crystal & system & functional & remark & proportion of the band due to the named motion [%] \\
\hline
a-SiO$_{2}$ terminated by OH at an areal density of 4.1 nm⁻² & band of the bend of OH bonded to Si (mixed with the motion of the slab's own bonds; the 3rd highest in wavenumber of 3 such; one mode per cell) at the reacting site before the step O-H* + O-Hf(OH)3* → (O)2Hf(OH)2* + H2O (earlier: HfCl4 binds at O-H and loses Cl as HCl, then H2O replaces the grafted group's Cl with OH, releasing HCl (three times)), 1.5 nm² supercell & r²SCAN+rVV10 & one small patch, and a learned potential made the glass & 73 \\